DFT (r2SCAN) predicts that Au2AlSn (space group P21/m) has a nearest-neighbour bond length d(Au–Al) of 2.57 angstrom and a nearest-neighbour bond length d(Au–Sn) of 2.81 angstrom. DFT (r2SCAN) gives Ba2Rh5B4 (space group Fmmm) a Drude plasma energy ħΩ_p of 3.00 eV, a Fermi velocity vF (rms) of 3.38 ×10⁵ m/s, a bulk resistivity × electron mean free path of 20.6 ×10⁻¹⁶ Ω m², a smallest principal plasma frequency of 2.51 eV, a maximum plasma frequency of 3.38 eV and a ρ0λ along the best axis of 17.2 ×10⁻¹⁶ Ω m². DFT (r2SCAN) predicts that MgAl4 (space group Immm) has a reflection dip wavelength λ_dip of 740 nm and a reflectance at the dip of 82 %. DFT (r2SCAN) predicts that La2HfIr4Ge3 (space group P-4m2) has a cell volume per atom of 19.4 Å³ per atom. r2SCAN+SOC gives FeRh4CuAl2 (space group P4/mmm) a magnetocrystalline anisotropy constant of -0.57 MJ/m³, a magnetic anisotropy energy (MAE) of -0.38 meV per magnetic atom and a magnetic polarization J (spin only) of 0.54 T. DFT (r2SCAN) predicts that BaAg2BS4 (space group I-42m) has a mean Bader charge on silver atoms of 0.43 e, a mean Bader charge on barium atoms of 1.48 e, a mean Bader charge on boron atoms of 1.65 e and a mean Bader charge on sulfur atoms of -1.00 e. hybrid DFT (HSE06) gives Bi2MoO6 (space group P4_2/mnm) a calculated smallest direct gap of 1.80 eV, a bandgap calculated with spin–orbit coupling (SOC) of 1.41 eV and a calculated smallest direct gap including spin–orbit coupling (SOC) of 1.59 eV. Experiment gives Bi2MoO6 (Pca21) a band gap of 2.7 eV (direct, approximate). DFT (r2SCAN) predicts that Ca2TiPd3As4 (space group P-4m2) has a nearest-neighbour bond length d(Pd–As) of 2.48 angstrom, a nearest-neighbour bond length d(Ti–As) of 2.57 angstrom and a nearest-neighbour bond length d(Ca–Pd) of 3.18 angstrom. r2SCAN+rVV10 predicts that Ba2Ga3Bi2 (space group C2/m) has a single-crystal elastic constant C46 of -0.2 GPa. hybrid DFT (HSE06) gives Cs9Tl4O3 (space group I23) a calculated VBM–CBM gap of 0.00 eV. DFT (r2SCAN) predicts that TiTa2Mn3 (space group P4/mmm) has a magnitude of the Ti spin magnetic moment with spin-orbit coupling of 0.26 μ_B and a total spin moment M_spin with spin–orbit coupling (SOC) of 0.52 μB per formula unit. DFT (r2SCAN) predicts that Ag4MnSe4 (space group I-42m) has a log-log slope of magnetic moment versus volume of 0.71 and a modulus of hydrostatic compression of 44.1 GPa. DFT (r2SCAN) gives Ta3PdAg (space group I4mm) a Drude plasma energy ħΩ_p of 4.24 eV, a Fermi velocity vF (rms) of 4.75 ×10⁵ m/s, a bulk resistivity × electron mean free path of 13.7 ×10⁻¹⁶ Ω m², a smallest principal plasma frequency of 2.65 eV, a maximum plasma frequency of 4.85 eV and a ρ0λ along the best axis of 10.5 ×10⁻¹⁶ Ω m². DFT (r2SCAN) predicts that Na3In3GeO8 (space group R-3m) has a Bader volume averaged over Na sites of 8.1 Å³, a Bader volume averaged over In sites of 12.1 Å³, a Bader volume averaged over Ge sites of 6.5 Å³ and a Bader volume averaged over O sites of 15.1 Å³. DFT (r2SCAN) predicts that Hf2ZrAs (space group Cmcm) has a σ_abs/V for a small spherical nanoparticle in water at λ = 400–700 nm of 14 μm²/μm³ and a σ_abs/V for a small spherical nanoparticle in water at λ = 700–1350 nm of 4.4 μm²/μm³. r2SCAN+rVV10 gives PbEu2SnTe4 (space group P4/mmm) a mn* parallel to the (001) plane of 0.21 m_0 and an electron effective mass me* along the c direction of 0.86 m_0.